First-principles data

| compound | space group | theory | result |
|---|---|---|---|
| Sr2Ni3IrAs4 | P-4m2, No. 115 | DFT-r2SCAN | abs(CQ) for Ir 163 MHz; highest nuclear quadrupole resonance frequency of iridium 81.4 MHz |
| Zr2AuAl | P4/mmm, No. 123 | DFT-r2SCAN | abs(CQ) for Au 181 MHz; highest nuclear quadrupole resonance frequency of gold 90.7 MHz |
| LaFe2GeN | Cmcm, No. 63 | DFT-r2SCAN | abs(CQ) for N 0.146 MHz |
| Cs2OsCl6 | I4/mmm | r2SCAN+rVV10 | abs(CQ) for Os 802 MHz; highest nuclear quadrupole resonance frequency of osmium 402 MHz |
| La3AuSiS7 | P63, No. 173 | DFT-r2SCAN | abs(CQ) for Au 472 MHz; highest nuclear quadrupole resonance frequency of gold 236 MHz |
| Mo2Ir2PtB5 | Imm2, No. 44 | DFT-r2SCAN | abs(CQ) for Ir 255 MHz; highest nuclear quadrupole resonance frequency of iridium 140 MHz; zz component of the Pt electric-field-gradient tensor in its principal axis system 14.2 ×10²¹ V/m²; asymmetry parameter of the electric field gradient at Pt 0.95 |
| HfAuAl2 | P4/mmm, No. 123 | DFT-r2SCAN | abs(CQ) for Au 270 MHz; highest nuclear quadrupole resonance frequency of gold 135 MHz |
| Zr3NiIr2GaAl2 | Amm2, No. 38 | DFT-r2SCAN | abs(CQ) for Ir 848 MHz; highest nuclear quadrupole resonance frequency of iridium 426 MHz |
| Rb2HgZn2Se4 | C2/m, No. 12 | r2SCAN+rVV10 | abs(CQ) for Hg 421 MHz; highest nuclear quadrupole resonance frequency of mercury 211 MHz |
| TaPd3Au2 | Cmmm, No. 65 | DFT-r2SCAN | abs(CQ) for Au 94.6 MHz; highest nuclear quadrupole resonance frequency of gold 53.8 MHz |
| Ba2AuGa4Ge3 | P-4m2, No. 115 | DFT-r2SCAN | abs(CQ) for Au 192 MHz; highest nuclear quadrupole resonance frequency of gold 95.8 MHz |
| ScNiPt6 | P4/mmm | DFT-r2SCAN | abs(CQ) for Ni 10.3 MHz; highest nuclear quadrupole resonance frequency of nickel 5.88 MHz |
| Zr3CoAu | C2/m, No. 12 | DFT-r2SCAN | abs(CQ) for Au 63.7 MHz; highest nuclear quadrupole resonance frequency of gold 33.8 MHz |
| La2Pt3Au4 | Fmmm, No. 69 | DFT-r2SCAN | abs(CQ) for Au 296 MHz; highest nuclear quadrupole resonance frequency of gold 164 MHz |
| La2Ag3Au4 | Fmmm | DFT-r2SCAN | abs(CQ) for Au 182 MHz; highest nuclear quadrupole resonance frequency of gold 100 MHz |
| V4NiAuC2 | P-6m2, No. 187 | DFT-r2SCAN | abs(CQ) for Au 224 MHz; highest nuclear quadrupole resonance frequency of gold 112 MHz; zz component of the C electric-field-gradient tensor in its principal axis system 0.05 ×10²¹ V/m² |
| Li2HgCl4 | P-42m, No. 111 | r2SCAN+rVV10 | abs(CQ) for Hg 24.1 MHz; highest nuclear quadrupole resonance frequency of mercury 12.0 MHz |
| VRuRhIr | Pmmm, No. 47 | DFT-r2SCAN | abs(CQ) for Ir 65.4 MHz; highest nuclear quadrupole resonance frequency of iridium 32.8 MHz |
| ReIr3 | P63/mmc, No. 194 | DFT-r2SCAN | abs(CQ) for Ir 42.3 MHz; highest nuclear quadrupole resonance frequency of iridium 21.6 MHz |
| ordered Y2Ga0.5Al0.5 | C2/c, No. 15 | DFT-r2SCAN | abs(CQ) for Al 9.87 MHz; highest nuclear quadrupole resonance frequency of aluminum 2.80 MHz |
| Ca2Pd4AuSb3 | P-4m2, No. 115 | DFT-r2SCAN | abs(CQ) for Au 108 MHz; highest nuclear quadrupole resonance frequency of gold 54.1 MHz |
| La2IrPdC | P4/mmm | DFT-r2SCAN | abs(CQ) for Ir 1551 MHz; highest nuclear quadrupole resonance frequency of iridium 776 MHz |
| SrIrPdGa2 | I-4m2, No. 119 | DFT-r2SCAN | abs(CQ) for Ir 55.5 MHz; highest nuclear quadrupole resonance frequency of iridium 27.8 MHz |
| Ti3Mo2Au | P4/mmm | DFT-r2SCAN | abs(CQ) for Au 378 MHz; highest nuclear quadrupole resonance frequency of gold 189 MHz |